| Crystal | Space group | Method | Calculated largest energy gap near the Fermi level [eV] | Calculated HOMO-LUMO energy gap ΔEHL [eV] |
|---|---|---|---|---|
| triclinic AgCN4H4 | P-1 | MVS | 3.343 | 3.343 |